Crystal & System & Theory & Remark & Result \\
\hline
clean Si(100)-p(2×2) with buckled dimers & Cl atom (bonded to Si of the surface) of reacted SiH3Cl (split into SiH3 (on Si) and Cl (on Si)), at a coverage of 0.85/nm² & HSE06 ΔSCF on r2SCAN+rVV10 geometries & its lab check passed, but had no case like this; other products may be lower & EB(Cl 2p3/2) (adsorbate-free surface E_vac = 0, calibrated to one experimental line) 203.96 eV \\
α-cristobalite SiO2(101) with 4.9 single silanols per nm² & Cl atom (in Cl3HTa; bonded to Ta; Cl-Ta 2.25 Å) of the adsorbed product of the step O-TaCl4* + SiH4 → O-TaHCl3* + SiH3Cl (earlier: TaCl5 binds at O-H and loses Cl as HCl), coverage 0.61 per nm² & r2SCAN ΔSCF on r2SCAN+rVV10 geometries & its lab check passed, but had no case like this; the product may have lower forms & EB(Cl 2p3/2) (adsorbate-free surface E_vac = 0, calibrated to one experimental line) 205.68 eV \\
Ru(0001), with a quarter layer of O in hcp hollows (2×2) & Cl atom (in C2H6ClSi; bonded to Si, and to Ru of the surface) of reacted SiMe2Cl2 (split into C2H6ClSi (on O and Ru) and Cl (on Ru)), coverage 0.99 per nm² & r2SCAN ΔSCF on r2SCAN+rVV10 geometries & its lab check passed, but had no case like this; other products may be lower & EB(Cl 2p3/2) (EF = 0, calibrated to one experimental line) 199.55 eV \\